DFT results

1. Ti2NiAu(110) surface (P4mm), 8.9 Å film: r²SCAN surface formation energy 1.7 J/m^2
2. YNiZnSi2(100) surface (I-4m2), 7.8 Å film: r2SCAN-L work function 4.2 eV
3. Pt5Cu2Ga(100) surface (Pbam), 8.1 Å film: HSE06 electronic DOS in a window of about ±0.2 eV centered on the Fermi energy 0.537 states/eV per atom
4. Pb4Cd2Se3Te3 (Cm): r²SCAN unit-cell parameter a 14.53 Å, unit-cell edge length b 4.397 Å, unit cell dimension c 12.38 Å
5. Cu2HfSe3 (P2_1/m), atomically thin sheet, 1 layer: MACE-MPA-0+D3(BJ) (machine-learned potential) heat of formation -0.6 eV/atom
6. tetragonal bismuthyl bromide, atomically thin sheet, 1 layer: mTASK conduction band minimum below the vacuum level 3.8 eV
7. Cr2Rh5(001) surface (C2/c), 6.7 Å film: GGA-PBEsol work function 4.6 eV
8. KRh2As2(100) surface (I4/mmm), 7.9 Å film: GGA-PBEsol electronic DOS in a window of about ±0.2 eV centered on the Fermi energy 0.693 states/eV per atom
9. KAg2PSe4(100) surface (I-42m), 3.4 Å film: HISS ionisation energy 6.2 eV
10. CaLa2Ir (R-3m): GGA-PBEsol lowest q = 0 optical phonon frequency ν_opt (minus sign if imaginary) 50.69 cm⁻¹
11. NbTaSi3C5 (P3m1), N substituting for C (site 3 of 5), 6.67% N: r²SCAN electronic DOS in a window of about ±0.4 eV centered on the Fermi energy 0.239 states/eV per atom
12. SrCaZn2As3 (P-1): r²SCAN unit-cell parameter a 4.252 Å, unit-cell edge length b 8.219 Å, unit cell dimension c 9.710 Å
13. ordered In0.25Ga0.25Al0.5P (Amm2), neutral interstitial In, 32-atom cell: LDA calculated maximum bandgap in the neighbourhood of the Fermi energy 0.764 eV, calculated energy gap between occupied and unoccupied states 0.000 eV
14. Sc3PtGa5(10-10) surface (P-62m), 17.2 Å film: HSEsol calculated band-gap energy 0.0 eV
15. Ca3Pd2 (P4/mbm): vdW-DF3-opt2 electronic DOS in a window of about ±0.4 eV centered on the Fermi energy 0.450 states/eV per atom
16. uranium oxysulphide(100) surface (P4/nmm), 3.7 Å film: r2SCAN+SOC (remark: doubtful) work function 4.4 eV
17. Rh3Sn(111) surface (Pm-3m), 6.8 Å film: PBEsol+DMFT calculated band-gap energy 0.0 eV
18. BaSnNb2O8 (C2/m): r²SCAN hole effective mass (harmonic mean over directions) 1.765 m_e
19. wolframite-type magnesium molybdate(001) surface, 7.3 Å film: HSE06 ionisation energy 8.3 eV
20. SbSe2 (C2/m): HSE06+D3 unit-cell parameter a 16.21 Å, unit-cell edge length b 4.047 Å, unit cell dimension c 12.32 Å, crystal density 5.638 g/cm3, mean nearest-neighbor separation 2.504 Å, ∠(a, c) of the conventional cell 125.4 deg
21. Ni8In2Bi (P4/mmm), neutral Ni monovacancy (site 3 of 3), 44-atom cell: BEEF-vdW electronic DOS in a window of about ±0.4 eV centered on the Fermi energy 1.029 states/eV per atom
22. HfZr2 (P6/mmm): BLYP electronic DOS in a window of about ±0.2 eV centered on the Fermi energy 0.852 states/eV per atom, mean Fermi velocity ⟨v_F⟩ 3.487 10⁵ m/s
23. Sc6Zn5Sn(010) surface (Cmmm), 14.2 Å film: HSE06 (remark: doubtful: it includes the strain energy of another functional's geometry) surface formation energy 1.5 J/m^2
24. TiPd(110) surface (P4/mmm), 9.9 Å film: GGA-PBEsol electronic DOS in a window of about ±0.2 eV centered on the Fermi energy 1.507 states/eV per atom
25. SnSbAs2 (R3m), Pb substituting for Sb, 1 in 7: LDA electronic DOS in a window of about ±0.4 eV centered on the Fermi energy 0.404 states/eV per atom
26. W7Mo5(100) surface (C2/m), 13.3 Å film: HSE12s (remark: doubtful: it includes the strain energy of another functional's geometry) surface formation energy 3.6 J/m^2
27. In2GaAl3Sb6 (P-4m2), neutral Sb vacancy (site 3 of 3), 24-atom cell, from the pure elements: PET-OMAD-S (machine-learned potential) E_form 2.6 eV
28. MgHf2Zr (P4mm), (110) surface, 6.6 Å film: HSE06 work function 3.7 eV
29. Mg2Sc2Pd3Pt9 (I4/mmm): MACE-MPA-0 (machine-learned potential) polycrystalline shear modulus in the Voigt-Reuss-Hill approximation 67.58 GPa, Young's modulus (Voigt–Reuss–Hill average) 177.9 GPa, max. Γ phonon freq. (computed cell) 250.5 cm⁻¹, excess enthalpy over a mechanical mixture of P4/mmm MgScPd6 and P4/mmm MgScPt6 -8.382 meV atom⁻¹, Voigt-Reuss-Hill Poisson ratio ν_VRH 0.316, longitudinal sound velocity v_l (polycrystalline) 4.177 km/s
30. La2TaN3O(100) surface (Immm), 4.0 Å film: r2SCAN+rVV10 conduction band minimum below the vacuum level 1.4 eV
31. Sr8Ag(100) surface (I4/mmm), 13.7 Å film: r2SCAN+SOC calculated band-gap energy 0.0 eV
32. ordered YCu2Sn0.5Ge1.5 (C222), Li substituting for Cu (site 3 of 3), 1 in 12: r²SCAN substitution energy E_sub -0.1 eV